Simulation summary

With DFT-PBEsol, we obtain for CsCl-type RhIn (Pm-3m) (-0.8% biaxial strain parallel to (110)) an electronic DOS in a window of about ±0.2 eV centered on the Fermi energy of 0.598 states/eV per atom, an avg. Fermi velocity v_F of 4.054 10⁵ m/s, an E_strain of 1.626 meV atom⁻¹ and a mean in-plane normal stress in the tension-positive convention of -2.124 GPa.
Calculations on MoTiSe₂Te₂ (P2/m) with rVV10 yield an electronic DOS in a window of about ±0.2 eV centered on the Fermi energy of 0.775 states/eV per atom, a G_H of 20.32 GPa, a Hill Young's modulus E_H of 51.75 GPa and a Poisson's ratio (Voigt–Reuss–Hill average) of 0.274.